First-principles data

hexagonal AlB2 (0001) deposited on monoclinic Ga4GeO8 (20-1) / r2SCAN+rVV10 (remark: this method failed a lab check: work of separation) / work of separation 0.74 J/m²